{"formula": "N_O in low-density a-InGaZnO4 (4.75 g/cm³)", "case": "O site with d(O–Ga) = 1.83 Å, d(O–Zn) = 2.00 Å, d(O–In) = 2.06 Å in the defect-free cell", "xc": "HSE06 (relaxed in HSE06)", "remark": "a learned potential made the glass; not checked against measurements, and a related check on crystals missed; one site in one model", "(0/+) level's depth below the conduction band minimum [eV]": 1.43, "(−/0) level's depth below the conduction band minimum [eV]": 0.55, "(−/+) level relative to the valence band maximum [eV]": 1.77, "(0/+) level relative to the valence band maximum [eV]": 1.33, "(−/0) level relative to the valence band maximum [eV]": 2.21}
{"formula": "H-transfer step from adsorbed CH2C(CH2)CHO to the Ru(10-11) surface, CH2C(CH2)CHO* → CH2C(CH2)CO* + H*", "xc": "r2SCAN+rVV10//rev-vdW-DF2", "remark": "not checked against measurements", "ΔEr (each adsorbed species calculated separately) [eV]": -0.23}